At the N12 level, V$_{O}$[0] in Ba$_2$CuO$_2$F (R$\bar{3}$m, no. 166) (42-site supercell, all Δμ = 0 relative to the elemental phases) (remark: doubtful: it includes the strain energy of another functional's geometry) shows a formation enthalpy of 4.86 eV. At the DFT (PBEsol) level, a neutral Bi vacancy in Zr2BiO2 (I4/mmm) (25-atom cell, from the pure elements) shows a formation enthalpy of 2.39 eV. At the DFT (PBEsol) level, V$_{Ta}$[0] in TaNb$_5$C$_3$ (R3, no. 146) (36-site supercell, all Δμ = 0 relative to the elemental phases) shows a formation enthalpy of 5.32 eV. According to r2SCAN+rVV10, Ge$_{Tl}$[0] in Tl$_2$MnGeCl$_6$ (R$\bar{3}$, no. 148) (30-site supercell, all Δμ = 0 relative to the elemental phases) (remark: not the ground state; doubtful: it includes the strain energy of another functional's geometry) has a formation enthalpy of 3.08 eV. According to hybrid DFT (HSE06), V$_{Nb}$[0] in HfTa$_2$Nb$_2$C$_5$ (R$\bar{3}$m, no. 166) (40-site supercell, all Δμ = 0 relative to the elemental phases) (remark: doubtful: it includes the strain energy of another functional's geometry) has a formation enthalpy of 6.14 eV. At the r2SCAN+SOC level, P$_{N}$[0] (site 1 of 2) in Ga$_7$N$_2$P$_2$As$_3$ (P1, no. 1) (28-site supercell, all Δμ = 0 relative to the elemental phases) (remark: doubtful: it includes the strain energy of another functional's geometry) shows a formation enthalpy of -0.79 eV. At the DFT (LDA) level, V$_{Se}$[0] (site 2 of 7) in ordered InSe$_{0.875}$S$_{0.125}$ (P3m1, no. 156) (48-site supercell, all Δμ = 0 relative to the elemental phases) (remark: doubtful: it includes the strain energy of another functional's geometry) shows a formation enthalpy of 2.46 eV. According to DFT (r2SCAN), a neutral Mg vacancy (site 2 of 3) in Mg3Cd5S8 (R3m) (48-atom cell, from the pure elements) has a formation enthalpy of 6.46 eV. At the PET-OMat-S (machine-learned potential) level, a neutral Rb vacancy (13-fold site) in Rb5RhSeO2 (P4/mmm) (36-atom cell, from the pure elements) shows a formation enthalpy of 0.65 eV. At the MACE-MPA-0 (machine-learned potential) level, Li$_{i}$[0] in Na$_2$Li$_2$ZrO$_4$ (C2/m, no. 12) (27-site supercell, all Δμ = 0 relative to the elemental phases) shows a formation enthalpy of 0.36 eV. At the PET-OMAD-S (machine-learned potential) level, a neutral Ga vacancy (site 2 of 4) in InGa4AlP6 (Pmm2) (24-atom cell, from the pure elements) shows a formation enthalpy of 4.22 eV. According to hybrid DFT (HSE06), Li$_{i}$[0] in Ba$_2$Lu$_2$O$_5$ (Ima2, no. 46) (36-site supercell, all Δμ = 0 relative to the elemental phases) (remark: doubtful: it includes the strain energy of another functional's geometry) has a formation enthalpy of 1.01 eV. According to hybrid DFT (HSE06), V$_{Au}$[0] in Y$_2$AuZn (P4/mmm, no. 123) (32-site supercell, all Δμ = 0 relative to the elemental phases) (remark: doubtful: it includes the strain energy of another functional's geometry) has a formation enthalpy of 2.27 eV. According to SCAN+rVV10, V$_{Zn}$[0] (site 1 of 4) in ordered ZnS$_{0.75}$Te$_{0.25}$ (R3m, no. 160) (32-site supercell, all Δμ = 0 relative to the elemental phases) (remark: doubtful: it includes the strain energy of another functional's geometry) has a formation enthalpy of 2.40 eV. At the DFT (PBEsol) level, V$_{Ti}$[0] (8-fold site) in Ti$_5$Rh$_3$ (P6$_3$/mcm, no. 193) (supercell size: 32 atoms, chemical potential limit: Ti-rich) shows a formation enthalpy of 1.28 eV. At the DFT (PBEsol) level, a neutral Al vacancy (site 4 of 6) in CoAl11 (P-3m1) (48-atom cell, Co-rich) shows a formation enthalpy of 0.63 eV. At the DFT (PBEsol) level, Vac$_{V}$[0] in TaVMoRu (P4mm, no. 99) (32-site supercell, all Δμ = 0 relative to the elemental phases) shows a formation enthalpy of 3.36 eV. At the PET-OMAD-S+D3(BJ) (machine-learned potential) level, V$_{S}$[0] (site 3 of 3) in Zn$_6$S$_5$Se (C222, no. 21) (24-site supercell, all Δμ = 0 relative to the elemental phases) shows a formation enthalpy of 3.86 eV. At the MS-PBEl level, Ni$_{i}$[0] in RuNi$_3$Si$_8$ (Fmmm, no. 69) (24-site supercell, all Δμ = 0 relative to the elemental phases) (remark: doubtful: it includes the strain energy of another functional's geometry) shows a formation enthalpy of -0.08 eV. According to DFT (LDA), V$_{P}$[0] (site 1 of 4) in In$_2$GaBP$_4$ (Pm, no. 6) (32-site supercell, all Δμ = 0 relative to the elemental phases) (remark: doubtful: it includes the strain energy of another functional's geometry) has a formation enthalpy of 0.79 eV. According to HSE06+D3(BJ), Al$_{i}$[0] in AlSbSe$_4$ (C2/m, no. 12) (36-site supercell, all Δμ = 0 relative to the elemental phases) (remark: doubtful: it includes the strain energy of another functional's geometry) has a formation enthalpy of -2.83 eV. At the DFT (r2SCAN) level, Pd$_{Fe}$[0] in a sheet of FePd$_2$O$_6$ (36-site supercell, all Δμ = 0 relative to the elemental phases) (remark: doubtful: the cells may differ in a second way, such as a distortion that only some of them made, so their differences needn't come from the stated change) shows a formation enthalpy of 1.79 eV. According to rVV10, a neutral vanadium-on-Se antisite (site 1 of 3) in Mo$_3$VSe$_3$Te$_5$ (P3m1, no. 156) (36-site supercell, all Δμ = 0 relative to the elemental phases) (remark: doubtful) has a formation enthalpy of 3.20 eV. At the hybrid DFT (HSE06) level, V$_{Ga}$[0] (site 2 of 5) in ordered Ga$_{0.625}$Al$_{0.375}$P$_{0.625}$As$_{0.375}$ (P1, no. 1) (32-site supercell, all Δμ = 0 relative to the elemental phases) (remark: doubtful: it includes the strain energy of another functional's geometry) shows a formation enthalpy of 3.09 eV.